TaFeCoAl (space group F-43m) | r2SCAN | theoretical E_gap: 0.00 eV
ordered Ba0.4Ca0.6O (space group I4/mmm) | r2SCAN | total magnetic moment per atom: 0.00 μB per atom
PtAgC (space group P3m1) | r2SCAN | theoretical E_gap: 0.00 eV
Cu2ZnRuO4 (space group C2/m) | r2SCAN | formation energy: -1.00 eV atom⁻¹
TlCu2AsS4 (space group I-42m), (001) surface | r2SCAN+rVV10 (remark: may be polar) | surface energy per unit area: 0.36 J m⁻²
AuGaSiO5 (space group P1) | r2SCAN | volume per atom: 13.5 Å^3/atom
SrCaSi (space group P-62m) | LAK | total magnetic moment per atom: 0.00 μB per atom
Ca2CuGe2As (space group R3m) | r2SCAN | total magnetic moment per atom: 0.00 μB per atom
ordered In0.5Al0.5Bi (space group R-3m) | r2SCAN+rVV10 | volume per atom: 35.4 Å^3/atom
K5SiN3 (space group C2/m), no spin | r2SCAN | D_calc: 1.88 g/cm3 | cohesive energy of the solid: 2.75 eV atom⁻¹ | total density of states (TDOS) at E_F: 0.79 per eV per atom
BaAu2S2 (space group I4_1/amd) | r2SCAN | total magnetic moment per atom: 0.00 μB per atom
ErFe3N4 (space group P3_121) | r2SCAN | volume per atom: 11.8 Å^3/atom
CuAsS (space group Imm2) | r2SCAN | D_calc: 4.90 g/cm3 | cohesive energy of the solid: 3.41 eV atom⁻¹ | total density of states (TDOS) at E_F: 0.027 per eV per atom [lab value: CuAsS (lautite, Pna21): density = 4.9 g/cm³ (measured)]
V4Si (space group C2/c) | r2SCAN | total magnetic moment per atom: 0.00 μB per atom
MnMoN2 (space group Pbcm) | r2SCAN | total magnetic moment per atom: 0.00 μB per atom
GeV2O6 (space group P4_2/mnm) | r2SCAN | shear modulus: 139 GPa | Young's modulus (Y): 353 GPa
HfNbMn4 (space group P6_3mc), (11-22) face | r2SCAN | surface energy per unit area: 2.17 J m⁻²
Cs3C2Br (space group Cm) | r2SCAN | volume per atom: 47.0 Å^3/atom
SrSb2 (space group P2_1/m) | r2SCAN+rVV10 | formation energy: -0.82 eV atom⁻¹
Mn2RhPd2 (space group Cmmm), (010) face | r2SCAN | surface energy per unit area: 1.53 J m⁻²
Al(N3)3 (space group I-4) | r2SCAN | theoretical E_gap: 3.20 eV
Co2O(AsO4) (space group C2/c) | r2SCAN+U | theoretical direct gap E_g^dir: 1.47 eV
Na2MnSc2O5 (space group P3m1) | r2SCAN | highest magnetic moment on any atom: 3.82 Bohr magnetons | saturation magnetic polarisation J_s: 0.00 T | magnetic energy difference ΔE = E_other − E_FM (lowest-energy other order): -233.4 meV per magnetic atom
TiGeSb2S6 (space group P6_322), (11-22) face | r2SCAN+rVV10 (remark: perhaps lowered by a distortion) | surface energy per unit area: 0.26 J m⁻²
LiGdHfO4 (space group P21/m) | r2SCAN | volume per atom: 13.1 Å^3/atom
CrV3O8 (space group P-1) | r2SCAN+U fit to orders, Monte Carlo | T_C (energy-mapping method): 127 K
Co3Ga2Ge (space group Cmmm), (151) face | r2SCAN | vacuum work function: 4.54 eV
Bi2Mn2O3Se2 (space group I4/mmm) | r2SCAN | maximum altermagnetic spin splitting: 1.41 eV | average altermagnetic spin splitting: 0.607 eV | energy by which the lowest altermagnetic ordering is favored over its best non-AM competitor: 1.9 meV per magnetic atom
NiNb8Si2Te8 (space group I222) | r2SCAN+rVV10 | D_calc: 6.73 g/cm3 | decomposition energy (negative if stable): 31 meV per atom | cohesive energy of the solid: 5.32 eV atom⁻¹ | total density of states (TDOS) at E_F: 0.27 per eV per atom
Ga7Ge2 (space group Cmce) | r2SCAN | D_calc: 5.97 g/cm3 | decomposition energy (negative if stable): 76 meV per atom | cohesive energy of the solid: 2.99 eV atom⁻¹ | total density of states (TDOS) at E_F: 0.23 per eV per atom
Y2AgCuO4 (space group Amm2) | r2SCAN | formation energy: -2.54 eV atom⁻¹
TiTeF8 (space group P2_1/m) | r2SCAN+rVV10 | total magnetic moment per atom: 0.00 μB per atom